Calculations on the decomposition of surface-bound SiH$_2$Cl$_2$ to surface-bound SiH$_2$Cl and Cl on Si-terminated CoSi$_2$(111) bearing an Cl precoverage of 9.0 per nm² (cell cross-section 1.12 nm^2) with optB88-vdW//rev-vdW-DF2 (remark: not checked against measurements; the surface itself rearranges; the layer rearranges into a higher form than its reference, and a lower one may exist; may include a further rebuilding of the surface) yield a ΔE of reaction with adsorbates at infinite separation of 1.43 eV. Calculations on cubic SrTiO$_3$ (Pm-3m) with Y/(Y+Sr) = 3.7% (6.2×10²⁰ cm⁻³) (periodic dopants in the neutral charge state, lattice vectors of the r2SCAN-relaxed undoped host, spin-orbit effects omitted) with LAK on r2SCAN geometries (remark: not checked against measurements; forms that distort the whole host were lower) yield a Fermi-surface band velocity as a fraction of the undoped band's, corrected for folding by the dopant superlattice of 0.98, a spectral weight retained by the unfolded band at E$_F$ of 99 %, a relative Y weight in the band's Fermi-surface states of 0.2 % and a fraction of the band on the replaced host atom prior to doping, at the Fermi surface of 0.1 %. Calculations on a shorted FeCAP made of (001)-oriented Pca21 Hf$_{0.5}$Zr$_{0.5}$O$_2$ and Mo(110) electrodes (8-cation-layer film, cation-ordered, strained bcc Mo electrodes matching the film, abrupt single domain, cubic fluorite taken as zero polarization, Nb in place of Mo in the top electrode's first plane, the top interface at the tail of P) with PBEsol with a finer k-mesh on r2SCAN+rVV10 geometries (remark: the same calculation in HSE06 missed its lab check) yield an n-type SBH (polarization away from the interface) of 0.84 eV, an E$_C$ − E$_F$ at the interface that the polarisation points towards of 1.40 eV, a φ$_{Bp}$ at the interface where P points from the electrode into the film of 3.20 eV and a hole Schottky barrier height with polarization pointing toward the interface of 2.64 eV. Calculations on splitting of chemisorbed PH$_3$ into adsorbed PH$_2$ and a hydrogen adatom on Al-terminated Ni$_2$Al$_3$(10$\bar{1}$1) with harmonic transition-state theory on rev-vdW-DF2 (remark: this method missed its lab check on barriers) yield a base-10 logarithm of the forward reaction rate constant in s⁻¹ at 200 °C of 9.3, a base-10 logarithm of the forward reaction rate constant in s⁻¹ at 300 °C of 9.8, a base-10 logarithm of the forward reaction rate constant in s⁻¹ at 400 °C of 10.2, a log10 of the reverse reaction rate per site in s⁻¹ at unit coverages and 300 °C of 0.3 and a log10 of the reactive sticking coefficient at 300 °C of -0.1.